Q: What does AMSET without the carriers' screening of phonons (r2SCAN's bands fitted to HSE06's, with spin-orbit coupling) give for orthorhombic indium monoselenide (Pnnm) (temperature: 600, bands: hse06, carriers: electrons, doping: 19)?
A: The Seebeck coefficient calculated with AMSET at 600 K and an electron concentration of 10¹⁹ cm⁻³ is -271 μV K⁻¹, the n-type PF_max at 600 K calculated with AMSET is 13.1 μW/(cm K²), the AMSET-calculated best-axis power factor (PF) at 600 K, maximized over electron concentration is 25.4 μW/(cm K²), the ratio of the maximum n-type power factor along the best axis to the worst-axis power factor at the same carrier concentration (AMSET, 600 K) is 3.8 and the maximum figure of merit zT under electron doping at 600 K using an assumed lattice thermal conductivity is 0.47.

Task: estimate the AMSET without the carriers' screening of phonons (r2SCAN's bands fitted to HSE06's, with spin-orbit coupling) result for monoclinic As2Te2Se (P21) (temperature: 600, bands: hse06, carriers: electrons, doping: 19).
Answer: Seebeck coefficient calculated with AMSET at 600 K and an electron concentration of 10¹⁹ cm⁻³ -400 μV K⁻¹, n-type PF_max at 600 K calculated with AMSET 22.9 μW/(cm K²), AMSET-calculated best-axis power factor (PF) at 600 K, maximized over electron concentration 30.8 μW/(cm K²), ratio of the maximum n-type power factor along the best axis to the worst-axis power factor at the same carrier concentration (AMSET, 600 K) 1.9 and maximum figure of merit zT under electron doping at 600 K using an assumed lattice thermal conductivity 0.96

Q: What does AMSET without the carriers' screening of phonons (r2SCAN's bands fitted to HSE06's, with spin-orbit coupling) give for orthorhombic ordered CdSb0.5As0.5 (Pca21)?
A: The Seebeck coefficient calculated with AMSET at 600 K and an electron concentration of 10¹⁹ cm⁻³ is -340 μV K⁻¹, the electron POP scattering rate at 600 K (undoped crystal) is 47.8 per ps, the relative contribution of polar optical phonons to electron scattering in the pure crystal at 600 K is 89 % and the n-type electrical conductivity from AMSET at a carrier density of 10¹⁹ cm⁻³ and T = 600 K is 203 S/cm.

Q: What does AMSET without the carriers' screening of phonons (r2SCAN's bands fitted to HSE06's, with spin-orbit coupling) give for tetragonal Ag2HgSiTe4 (I-4) (temperature: 600, bands: hse06, carriers: electrons, doping: 19)?
A: The Seebeck coefficient calculated with AMSET at 600 K and an electron concentration of 10¹⁹ cm⁻³ is -121 μV K⁻¹.

Task: estimate the AMSET without the carriers' screening of phonons (r2SCAN's bands fitted to HSE06's, with spin-orbit coupling) result for orthorhombic ordered AuIn0.5Ga0.5Te2 (I222) (temperature: 600, bands: hse06, carriers: electrons, doping: 19).
Answer: Seebeck coefficient calculated with AMSET at 600 K and an electron concentration of 10¹⁹ cm⁻³ -220 μV K⁻¹, n-type PF_max at 600 K calculated with AMSET 10.2 μW/(cm K²), AMSET-calculated best-axis power factor (PF) at 600 K, maximized over electron concentration 11.8 μW/(cm K²), ratio of the maximum n-type power factor along the best axis to the worst-axis power factor at the same carrier concentration (AMSET, 600 K) 1.7 and maximum figure of merit zT under electron doping at 600 K using an assumed lattice thermal conductivity 0.45

Task: estimate the AMSET without the carriers' screening of phonons (r2SCAN's bands fitted to HSE06's, with spin-orbit coupling) result for monoclinic AgAuGeSe3 (Cc) (temperature: 600, bands: hse06, carriers: electrons, doping: 19).
Answer: Seebeck coefficient calculated with AMSET at 600 K and an electron concentration of 10¹⁹ cm⁻³ -304 μV K⁻¹, n-type PF_max at 600 K calculated with AMSET 4.8 μW/(cm K²), AMSET-calculated best-axis power factor (PF) at 600 K, maximized over electron concentration 8.4 μW/(cm K²), ratio of the maximum n-type power factor along the best axis to the worst-axis power factor at the same carrier concentration (AMSET, 600 K) 3.3 and maximum figure of merit zT under electron doping at 600 K using an assumed lattice thermal conductivity 0.26

Q: What does AMSET without the carriers' screening of phonons (r2SCAN's bands fitted to HSE06's, with spin-orbit coupling) give for SrPt2As2 (Pbcn) (temperature: 600, bands: hse06, carriers: electrons, doping: 19)?
A: The Seebeck coefficient calculated with AMSET at 600 K and an electron concentration of 10¹⁹ cm⁻³ is -366 μV K⁻¹, the n-type PF_max at 600 K calculated with AMSET is 24.4 μW/(cm K²), the AMSET-calculated best-axis power factor (PF) at 600 K, maximized over electron concentration is 29.9 μW/(cm K²), the ratio of the maximum n-type power factor along the best axis to the worst-axis power factor at the same carrier concentration (AMSET, 600 K) is 2.0 and the maximum figure of merit zT under electron doping at 600 K using an assumed lattice thermal conductivity is 0.90.

Q: What does AMSET without the carriers' screening of phonons (r2SCAN's bands fitted to HSE06's, with spin-orbit coupling) give for monoclinic RuSbAs (P21/c) (temperature: 600, bands: hse06, carriers: electrons, doping: 19)?
A: The Seebeck coefficient calculated with AMSET at 600 K and an electron concentration of 10¹⁹ cm⁻³ is -400 μV K⁻¹, the n-type PF_max at 600 K calculated with AMSET is 33.1 μW/(cm K²), the AMSET-calculated best-axis power factor (PF) at 600 K, maximized over electron concentration is 49.7 μW/(cm K²), the ratio of the maximum n-type power factor along the best axis to the worst-axis power factor at the same carrier concentration (AMSET, 600 K) is 3.9 and the maximum figure of merit zT under electron doping at 600 K using an assumed lattice thermal conductivity is 1.08.

Task: estimate the AMSET without the carriers' screening of phonons (r2SCAN's bands fitted to HSE06's, with spin-orbit coupling) result for CuAu2TaSe4 (P-42m) (temperature: 600, bands: hse06, carriers: electrons, doping: 19).
Answer: Seebeck coefficient calculated with AMSET at 600 K and an electron concentration of 10¹⁹ cm⁻³ -272 μV K⁻¹, n-type PF_max at 600 K calculated with AMSET 10.4 μW/(cm K²), AMSET-calculated best-axis power factor (PF) at 600 K, maximized over electron concentration 12.6 μW/(cm K²), ratio of the maximum n-type power factor along the best axis to the worst-axis power factor at the same carrier concentration (AMSET, 600 K) 1.4 and maximum figure of merit zT under electron doping at 600 K using an assumed lattice thermal conductivity 0.48

Q: What does AMSET without the carriers' screening of phonons (r2SCAN's bands fitted to HSE06's, with spin-orbit coupling) give for monoclinic ordered Mg0.5Hg0.25Zn0.25Sb (Pc) (temperature: 600, bands: hse06, carriers: electrons, doping: 19)?
A: The Seebeck coefficient calculated with AMSET at 600 K and an electron concentration of 10¹⁹ cm⁻³ is -358 μV K⁻¹, the n-type PF_max at 600 K calculated with AMSET is 46.8 μW/(cm K²), the AMSET-calculated best-axis power factor (PF) at 600 K, maximized over electron concentration is 51.9 μW/(cm K²), the ratio of the maximum n-type power factor along the best axis to the worst-axis power factor at the same carrier concentration (AMSET, 600 K) is 1.4 and the maximum figure of merit zT under electron doping at 600 K using an assumed lattice thermal conductivity is 1.42.

Task: estimate the AMSET without the carriers' screening of phonons (r2SCAN's bands fitted to HSE06's, with spin-orbit coupling) result for monoclinic PbCu2O2 (C2/c) (temperature: 600, bands: hse06, carriers: electrons, doping: 19).
Answer: Seebeck coefficient calculated with AMSET at 600 K and an electron concentration of 10¹⁹ cm⁻³ -286 μV K⁻¹, n-type PF_max at 600 K calculated with AMSET 3.8 μW/(cm K²), AMSET-calculated best-axis power factor (PF) at 600 K, maximized over electron concentration 5.3 μW/(cm K²), ratio of the maximum n-type power factor along the best axis to the worst-axis power factor at the same carrier concentration (AMSET, 600 K) 2.2 and maximum figure of merit zT under electron doping at 600 K using an assumed lattice thermal conductivity 0.19

Q: What does AMSET without the carriers' screening of phonons (r2SCAN's bands fitted to HSE06's, with spin-orbit coupling) give for tetragonal Cd2GeTe4 (I-4) (temperature: 600, bands: hse06, carriers: electrons, doping: 19)?
A: The Seebeck coefficient calculated with AMSET at 600 K and an electron concentration of 10¹⁹ cm⁻³ is -282 μV K⁻¹, the n-type PF_max at 600 K calculated with AMSET is 14.1 μW/(cm K²), the AMSET-calculated best-axis power factor (PF) at 600 K, maximized over electron concentration is 14.6 μW/(cm K²), the ratio of the maximum n-type power factor along the best axis to the worst-axis power factor at the same carrier concentration (AMSET, 600 K) is 1.1 and the maximum figure of merit zT under electron doping at 600 K using an assumed lattice thermal conductivity is 0.59.

Task: estimate the AMSET without the carriers' screening of phonons (r2SCAN's bands fitted to HSE06's, with spin-orbit coupling) result for monoclinic mercury sulfide (C2/c) (temperature: 600, bands: hse06, carriers: electrons, doping: 19).
Answer: Seebeck coefficient calculated with AMSET at 600 K and an electron concentration of 10¹⁹ cm⁻³ -428 μV K⁻¹, n-type PF_max at 600 K calculated with AMSET 12.3 μW/(cm K²), AMSET-calculated best-axis power factor (PF) at 600 K, maximized over electron concentration 20.1 μW/(cm K²), ratio of the maximum n-type power factor along the best axis to the worst-axis power factor at the same carrier concentration (AMSET, 600 K) 6.1 and maximum figure of merit zT under electron doping at 600 K using an assumed lattice thermal conductivity 0.49

Q: What does AMSET without the carriers' screening of phonons (r2SCAN's bands fitted to HSE06's, with spin-orbit coupling) give for trigonal BaCu2TiTe4 (P3121) (temperature: 600, bands: hse06, carriers: electrons, doping: 19)?
A: The Seebeck coefficient calculated with AMSET at 600 K and an electron concentration of 10¹⁹ cm⁻³ is -469 μV K⁻¹, the n-type PF_max at 600 K calculated with AMSET is 4.5 μW/(cm K²), the AMSET-calculated best-axis power factor (PF) at 600 K, maximized over electron concentration is 6.4 μW/(cm K²), the ratio of the maximum n-type power factor along the best axis to the worst-axis power factor at the same carrier concentration (AMSET, 600 K) is 6.1 and the maximum figure of merit zT under electron doping at 600 K using an assumed lattice thermal conductivity is 0.26.

Task: estimate the AMSET without the carriers' screening of phonons (r2SCAN's bands fitted to HSE06's, with spin-orbit coupling) result for SiAsTe (Pnna) (temperature: 600, bands: hse06, carriers: electrons, doping: 19).
Answer: Seebeck coefficient calculated with AMSET at 600 K and an electron concentration of 10¹⁹ cm⁻³ -389 μV K⁻¹, n-type PF_max at 600 K calculated with AMSET 11.2 μW/(cm K²), AMSET-calculated best-axis power factor (PF) at 600 K, maximized over electron concentration 18.1 μW/(cm K²), ratio of the maximum n-type power factor along the best axis to the worst-axis power factor at the same carrier concentration (AMSET, 600 K) 3.9 and maximum figure of merit zT under electron doping at 600 K using an assumed lattice thermal conductivity 0.53

Q: What does AMSET without the carriers' screening of phonons (r2SCAN's bands fitted to HSE06's, with spin-orbit coupling) give for monoclinic RbInAs4 (C2) (temperature: 600, bands: hse06, carriers: electrons, doping: 19)?
A: The Seebeck coefficient calculated with AMSET at 600 K and an electron concentration of 10¹⁹ cm⁻³ is -440 μV K⁻¹, the AMSET-calculated best-axis power factor (PF) at 600 K, maximized over electron concentration is 18.2 μW/(cm K²) and the ratio of the maximum n-type power factor along the best axis to the worst-axis power factor at the same carrier concentration (AMSET, 600 K) is 2.1.

Task: estimate the AMSET without the carriers' screening of phonons (r2SCAN's bands fitted to HSE06's, with spin-orbit coupling) result for Tl2ZnSiTe4 (I-42m) (temperature: 600, bands: hse06, carriers: electrons, doping: 19).
Answer: Seebeck coefficient calculated with AMSET at 600 K and an electron concentration of 10¹⁹ cm⁻³ -336 μV K⁻¹, n-type PF_max at 600 K calculated with AMSET 7.9 μW/(cm K²), AMSET-calculated best-axis power factor (PF) at 600 K, maximized over electron concentration 11.4 μW/(cm K²), ratio of the maximum n-type power factor along the best axis to the worst-axis power factor at the same carrier concentration (AMSET, 600 K) 1.8 and maximum figure of merit zT under electron doping at 600 K using an assumed lattice thermal conductivity 0.29

Task: estimate the AMSET without the carriers' screening of phonons (r2SCAN's bands fitted to HSE06's, with spin-orbit coupling) result for tetragonal Pb4MgSe5 (I4) (temperature: 600, bands: hse06, carriers: electrons, doping: 19).
Answer: Seebeck coefficient calculated with AMSET at 600 K and an electron concentration of 10¹⁹ cm⁻³ -304 μV K⁻¹, n-type PF_max at 600 K calculated with AMSET 13.1 μW/(cm K²), AMSET-calculated best-axis power factor (PF) at 600 K, maximized over electron concentration 19.1 μW/(cm K²), ratio of the maximum n-type power factor along the best axis to the worst-axis power factor at the same carrier concentration (AMSET, 600 K) 1.9 and maximum figure of merit zT under electron doping at 600 K using an assumed lattice thermal conductivity 0.55

Task: estimate the AMSET without the carriers' screening of phonons (r2SCAN's bands fitted to HSE06's, with spin-orbit coupling) result for rhombohedral Li5SrMgBi3 (R3m) (temperature: 600, bands: hse06, carriers: electrons, doping: 19).
Answer: Seebeck coefficient calculated with AMSET at 600 K and an electron concentration of 10¹⁹ cm⁻³ -370 μV K⁻¹, n-type PF_max at 600 K calculated with AMSET 25.7 μW/(cm K²), AMSET-calculated best-axis power factor (PF) at 600 K, maximized over electron concentration 37.3 μW/(cm K²), ratio of the maximum n-type power factor along the best axis to the worst-axis power factor at the same carrier concentration (AMSET, 600 K) 14.3 and maximum figure of merit zT under electron doping at 600 K using an assumed lattice thermal conductivity 0.93

Q: What does AMSET without the carriers' screening of phonons (r2SCAN's bands fitted to HSE06's, with spin-orbit coupling) give for orthorhombic tin sesquiselenide (Pnma) (temperature: 600, bands: hse06, carriers: electrons, doping: 19)?
A: The Seebeck coefficient calculated with AMSET at 600 K and an electron concentration of 10¹⁹ cm⁻³ is -424 μV K⁻¹, the n-type PF_max at 600 K calculated with AMSET is 18.7 μW/(cm K²), the AMSET-calculated best-axis power factor (PF) at 600 K, maximized over electron concentration is 23.8 μW/(cm K²), the ratio of the maximum n-type power factor along the best axis to the worst-axis power factor at the same carrier concentration (AMSET, 600 K) is 2.3 and the maximum figure of merit zT under electron doping at 600 K using an assumed lattice thermal conductivity is 0.75.

Q: What does AMSET without the carriers' screening of phonons (r2SCAN's bands fitted to HSE06's, with spin-orbit coupling) give for tetragonal HgAsP (P41212) (temperature: 600, bands: hse06, carriers: electrons, doping: 19)?
A: The Seebeck coefficient calculated with AMSET at 600 K and an electron concentration of 10¹⁹ cm⁻³ is -220 μV K⁻¹.

Q: What does AMSET without the carriers' screening of phonons (r2SCAN's bands fitted to HSE06's, with spin-orbit coupling) give for TlCuHfTe3 (P21/m) (temperature: 600, bands: hse06, carriers: electrons, doping: 19)?
A: The Seebeck coefficient calculated with AMSET at 600 K and an electron concentration of 10¹⁹ cm⁻³ is -435 μV K⁻¹, the n-type PF_max at 600 K calculated with AMSET is 21.4 μW/(cm K²), the AMSET-calculated best-axis power factor (PF) at 600 K, maximized over electron concentration is 41.9 μW/(cm K²), the ratio of the maximum n-type power factor along the best axis to the worst-axis power factor at the same carrier concentration (AMSET, 600 K) is 5.8 and the maximum figure of merit zT under electron doping at 600 K using an assumed lattice thermal conductivity is 0.67.

Task: estimate the AMSET without the carriers' screening of phonons (r2SCAN's bands fitted to HSE06's, with spin-orbit coupling) result for rhombohedral GaAsSe (R-3m) (temperature: 600, bands: hse06, carriers: electrons, doping: 19).
Answer: Seebeck coefficient calculated with AMSET at 600 K and an electron concentration of 10¹⁹ cm⁻³ -418 μV K⁻¹, n-type PF_max at 600 K calculated with AMSET 55.0 μW/(cm K²), AMSET-calculated best-axis power factor (PF) at 600 K, maximized over electron concentration 61.6 μW/(cm K²), ratio of the maximum n-type power factor along the best axis to the worst-axis power factor at the same carrier concentration (AMSET, 600 K) 1.5 and maximum figure of merit zT under electron doping at 600 K using an assumed lattice thermal conductivity 1.65

Q: What does AMSET without the carriers' screening of phonons (r2SCAN's bands fitted to HSE06's, with spin-orbit coupling) give for orthorhombic GeSbS (Pnna) (temperature: 600, bands: hse06, carriers: electrons, doping: 19)?
A: The Seebeck coefficient calculated with AMSET at 600 K and an electron concentration of 10¹⁹ cm⁻³ is -358 μV K⁻¹, the n-type PF_max at 600 K calculated with AMSET is 5.9 μW/(cm K²), the AMSET-calculated best-axis power factor (PF) at 600 K, maximized over electron concentration is 9.4 μW/(cm K²), the ratio of the maximum n-type power factor along the best axis to the worst-axis power factor at the same carrier concentration (AMSET, 600 K) is 5.8 and the maximum figure of merit zT under electron doping at 600 K using an assumed lattice thermal conductivity is 0.27.

Q: What does AMSET without the carriers' screening of phonons (r2SCAN's bands fitted to HSE06's, with spin-orbit coupling) give for Cu3Hg2Ga3Si4Te16 (P-4) (temperature: 600, bands: hse06, carriers: electrons, doping: 19)?
A: The Seebeck coefficient calculated with AMSET at 600 K and an electron concentration of 10¹⁹ cm⁻³ is -262 μV K⁻¹, the n-type PF_max at 600 K calculated with AMSET is 9.8 μW/(cm K²), the AMSET-calculated best-axis power factor (PF) at 600 K, maximized over electron concentration is 11.4 μW/(cm K²), the ratio of the maximum n-type power factor along the best axis to the worst-axis power factor at the same carrier concentration (AMSET, 600 K) is 1.8 and the maximum figure of merit zT under electron doping at 600 K using an assumed lattice thermal conductivity is 0.40.

Task: estimate the AMSET without the carriers' screening of phonons (r2SCAN's bands fitted to HSE06's, with spin-orbit coupling) result for YScTe2Se2 (P-1) (temperature: 600, bands: hse06, carriers: electrons, doping: 19).
Answer: Seebeck coefficient calculated with AMSET at 600 K and an electron concentration of 10¹⁹ cm⁻³ -437 μV K⁻¹, n-type PF_max at 600 K calculated with AMSET 43.7 μW/(cm K²), AMSET-calculated best-axis power factor (PF) at 600 K, maximized over electron concentration 129.5 μW/(cm K²), ratio of the maximum n-type power factor along the best axis to the worst-axis power factor at the same carrier concentration (AMSET, 600 K) 243.4 and maximum figure of merit zT under electron doping at 600 K using an assumed lattice thermal conductivity 1.46

Q: What does AMSET without the carriers' screening of phonons (r2SCAN's bands fitted to HSE06's, with spin-orbit coupling) give for orthorhombic antimony selenide (Pnma) (temperature: 600, bands: hse06, carriers: electrons, doping: 19)?
A: The Seebeck coefficient calculated with AMSET at 600 K and an electron concentration of 10¹⁹ cm⁻³ is -376 μV K⁻¹.

Q: What does AMSET without the carriers' screening of phonons (r2SCAN's bands fitted to HSE06's, with spin-orbit coupling) give for K2AuP (Cmcm) (temperature: 600, bands: hse06, carriers: electrons, doping: 19)?
A: The Seebeck coefficient calculated with AMSET at 600 K and an electron concentration of 10¹⁹ cm⁻³ is -288 μV K⁻¹, the n-type PF_max at 600 K calculated with AMSET is 3.8 μW/(cm K²), the AMSET-calculated best-axis power factor (PF) at 600 K, maximized over electron concentration is 9.6 μW/(cm K²), the ratio of the maximum n-type power factor along the best axis to the worst-axis power factor at the same carrier concentration (AMSET, 600 K) is 14.7 and the maximum figure of merit zT under electron doping at 600 K using an assumed lattice thermal conductivity is 0.19.

Q: What does AMSET without the carriers' screening of phonons (r2SCAN's bands fitted to HSE06's, with spin-orbit coupling) give for cubic silver bismuth selenide (Fd-3m) (temperature: 600, bands: hse06, carriers: electrons, doping: 19)?
A: The Seebeck coefficient calculated with AMSET at 600 K and an electron concentration of 10¹⁹ cm⁻³ is -378 μV K⁻¹, the n-type PF_max at 600 K calculated with AMSET is 26.1 μW/(cm K²), the AMSET-calculated best-axis power factor (PF) at 600 K, maximized over electron concentration is 26.1 μW/(cm K²), the ratio of the maximum n-type power factor along the best axis to the worst-axis power factor at the same carrier concentration (AMSET, 600 K) is 1.0 and the maximum figure of merit zT under electron doping at 600 K using an assumed lattice thermal conductivity is 0.86.

Task: estimate the AMSET without the carriers' screening of phonons (r2SCAN's bands fitted to HSE06's, with spin-orbit coupling) result for tetragonal Ba4Bi2Te (I-42d) (temperature: 600, bands: hse06, carriers: electrons, doping: 19).
Answer: Seebeck coefficient calculated with AMSET at 600 K and an electron concentration of 10¹⁹ cm⁻³ -405 μV K⁻¹, n-type PF_max at 600 K calculated with AMSET 3.7 μW/(cm K²), AMSET-calculated best-axis power factor (PF) at 600 K, maximized over electron concentration 4.7 μW/(cm K²), ratio of the maximum n-type power factor along the best axis to the worst-axis power factor at the same carrier concentration (AMSET, 600 K) 1.5 and maximum figure of merit zT under electron doping at 600 K using an assumed lattice thermal conductivity 0.20

Task: estimate the AMSET without the carriers' screening of phonons (r2SCAN's bands fitted to HSE06's, with spin-orbit coupling) result for monoclinic Tl3InTeSe3 (Cm) (temperature: 600, bands: hse06, carriers: electrons, doping: 19).
Answer: Seebeck coefficient calculated with AMSET at 600 K and an electron concentration of 10¹⁹ cm⁻³ -277 μV K⁻¹, n-type PF_max at 600 K calculated with AMSET 8.1 μW/(cm K²), AMSET-calculated best-axis power factor (PF) at 600 K, maximized over electron concentration 9.1 μW/(cm K²), ratio of the maximum n-type power factor along the best axis to the worst-axis power factor at the same carrier concentration (AMSET, 600 K) 1.3 and maximum figure of merit zT under electron doping at 600 K using an assumed lattice thermal conductivity 0.32

Task: estimate the AMSET without the carriers' screening of phonons (r2SCAN's bands fitted to HSE06's, with spin-orbit coupling) result for trigonal Te3S (P3121) (temperature: 600, bands: hse06, carriers: electrons, doping: 19).
Answer: Seebeck coefficient calculated with AMSET at 600 K and an electron concentration of 10¹⁹ cm⁻³ -388 μV K⁻¹, n-type PF_max at 600 K calculated with AMSET 20.7 μW/(cm K²), AMSET-calculated best-axis power factor (PF) at 600 K, maximized over electron concentration 21.3 μW/(cm K²), ratio of the maximum n-type power factor along the best axis to the worst-axis power factor at the same carrier concentration (AMSET, 600 K) 1.0 and maximum figure of merit zT under electron doping at 600 K using an assumed lattice thermal conductivity 0.82